Computed values

DFT-HSE06 run on SnS2 [I41/amd], Ge substituting for S, 1 in 16 (remark: doubtful: it includes the strain energy of another functional's geometry) finished: ΔE_sub = 2.95 eV
r2SCAN+SOC run on PdNi2Si3 [P4mm], Sn on the Si site (Sn_{Si}) (site 1 of 6), 1 out of 24 (remark: doubtful: it includes the strain energy of another functional's geometry) finished: ΔE_sub = 1.25 eV
optB88-vdW run on TiTaCo3Cu [R3m], Sc substituting for Ti, 1 in 4 (remark: doubtful: it includes the strain energy of another functional's geometry) finished: ΔE_sub = -0.16 eV
DFT-HSE06 run on Pb3SnTe4 [R-3m], I substituting for Te (next to 3 Pb and 3 Sn), 1 in 16 (remark: doubtful: it includes the strain energy of another functional's geometry) finished: ΔE_sub = 0.56 eV
DFT (LDA) run on Ge3AsP2 [C2/m], In on the Ge site (In_{Ge}) (next to 1 Ge and 3 P), 1 out of 18 (remark: doubtful: it includes the strain energy of another functional's geometry) finished: ΔE_sub = 0.18 eV
DFT-PBEsol run on Ti5In3 [P6_3/mcm], Al on the In site (Al_{In}), 1 out of 12 finished: ΔE_sub = -0.39 eV
r2SCAN+D3(BJ) run on AgIn5Te8 [P-42m], As substituting for Te (next to 3 In), 1 in 16 (remark: doubtful) finished: ΔE_sub = 0.81 eV
DFT-PBEsol run on hP12-tungsten diboride [P6_3/mmc], Ni on the W site (Ni_{W}), 1 out of 16 (remark: doubtful) finished: ΔE_sub = 1.31 eV
SOGGA run on RhNiSi2 [P4mm], Co on the Ni site (Co_{Ni}), 1 out of 8 (remark: doubtful: it includes the strain energy of another functional's geometry) finished: ΔE_sub = 0.31 eV
DFT-PBEsol run on Mo [Im-3m], Li substituting for Mo, 1 in 32 (remark: doubtful) finished: ΔE_sub = 1.04 eV
MS1 run on Ni3InC [R-3m], N on the C site (N_{C}), 1 out of 7 (remark: doubtful: it includes the strain energy of another functional's geometry) finished: ΔE_sub = -0.40 eV
DFT-r2SCAN run on NiAs-type aluminum arsenide, Ge on the As site (Ge_{As}), 1 out of 36 finished: ΔE_sub = 1.34 eV
r2SCAN+SOC run on La6As2SbBi3 [P-1], P on the Bi site (P_{Bi}) (site 2 of 2), 1 out of 9 (remark: doubtful: it includes the strain energy of another functional's geometry) finished: ΔE_sub = -0.69 eV
MACE-MPA-0 (machine-learned potential) run on Mg3TiNi4 [P4/mmm], Fe on the Ni site (Fe_{Ni}) (9-fold site), 1 out of 16 finished: ΔE_sub = 0.51 eV
PET-OMat-S (machine-learned potential) run on Cr2GaC MAX phase [P63/mmc], Ni substituting for Ga, 1 in 8 finished: ΔE_sub = 0.66 eV
PET-MAD-S 1.6 (machine-learned potential) run on Co2AlSi2 [P-3m1], In on the Si site (In_{Si}), 1 out of 18 finished: ΔE_sub = 1.75 eV
DFT-PBEsol run on barium iridate [C2/c], Gd on the Ba site (Gd_{Ba}) (10-fold site), 1 out of 6 finished: ΔE_sub = -1.05 eV
OFR2 run on TaRuP [Pnma], Fe on the Ru site (Fe_{Ru}), 1 out of 8 (remark: doubtful: it includes the strain energy of another functional's geometry) finished: ΔE_sub = 0.02 eV
vdW-DF run on copper sulfate [P-42c], Cl on the O site (Cl_{O}), 1 out of 16 (remark: doubtful: it includes the strain energy of another functional's geometry) finished: ΔE_sub = 0.56 eV
DFT-r2SCAN run on Lu2ScAlO6 [R3], Hf substituting for Sc, 1 in 4 finished: ΔE_sub = 1.74 eV
DFT-r2SCAN run on hexagonal niobium diboride, Re on the Nb site (Re_{Nb}), 1 out of 8 finished: ΔE_sub = 2.99 eV
DFT-PBEsol run on Ta3Al2C [P4_132], N on the C site (N_{C}), 1 out of 4 (remark: doubtful) finished: ΔE_sub = -1.43 eV
DFT-HSE06 run on chalcopyrite copper gallium telluride [I-42d], Sn on the Cu site (Sn_{Cu}), 1 out of 8 finished: ΔE_sub = 2.57 eV
DFT-r2SCAN run on TaMoSi2C4 [P3m1], Ga on the Mo site (Ga_{Mo}), 1 out of 4 finished: ΔE_sub = 0.39 eV